Calculated properties

Calculations on Zn6Ge5SiAs12 (space group C2) with HSE06, with r²SCAN's spin-orbit correction yield a calculated band gap in the photodiode of 1.12 eV.
Calculations on CsZnInAs2 (space group P42/mmc) with HSE06, with r²SCAN's spin-orbit correction yield a calculated band gap in the photodiode of 0.61 eV.
With HSE06, with r²SCAN's spin-orbit correction, we obtain for CaAs2O6 (space group P-31m) (wavelength: 200, thickness: 2000, diameter: 80, bias: 5, gap: HSE06, bands: semilocal) a calculated band gap in the photodiode of 5.71 eV.
With HSE06, with r²SCAN's spin-orbit correction, we obtain for hafnium oxysulfide (space group R3m) (wavelength: 355, thickness: 2000, diameter: 80, bias: 5, gap: HSE06, bands: semilocal) a calculated band gap in the photodiode of 2.79 eV.